## substitutional chlorine impurity (Cl_O) in amorphous InGaZnO<sub>4</sub>, first shell of the O site before the defect is introduced: Ga at 1.83 Å, In at 2.11, 2.18 and 2.27 Å
DFT-HSE06 results
remark: a learned potential made the glass; not checked against measurements; one site in one model; a lower form of another sort isn't counted
energy change on filling the oxygen vacancy from ½Cl<sub>2</sub> (charge 0 before and +1 after, Fermi level at the conduction band edge, negative if favourable): -0.72 eV
energy change on filling the oxygen vacancy from ½Cl<sub>2</sub> (charge +2 before and +1 after, Fermi level at the conduction band edge, negative if favourable): -1.32 eV